Simulation summary

crystal  symmetry  system  method  remark  result
Ag2GaInO4  P-3m1  carriers: electrons  PBEsol, with HSE06's band energies  -  electron mobility μe along the most favorable axis, from full electron–phonon matrix elements 410 cm²/Vs; μe ⊥ c (tetragonal, trigonal or hexagonal) 260 cm²/Vs; electron mobility along the c axis of a tetragonal, trigonal or hexagonal crystal 410 cm²/Vs; n-type weighted mobility μn(md*/m0)^(3/2) 62 cm²/Vs; electron transport relaxation time τe 61 fs; abs(S) at ne = 10¹⁸ cm⁻³ (same model) 300 uV/K
AlCuTe4Zn2  I-4  carriers: electrons  PBEsol, with HSE06's band energies  not converged  electron mobility μe along the most favorable axis, from full electron–phonon matrix elements 1300 cm²/Vs; μe ⊥ c (tetragonal, trigonal or hexagonal) 1300 cm²/Vs; electron mobility along the c axis of a tetragonal, trigonal or hexagonal crystal 1200 cm²/Vs; weighted electron mobility 71 cm²/Vs; electron transport relaxation time τe 110 fs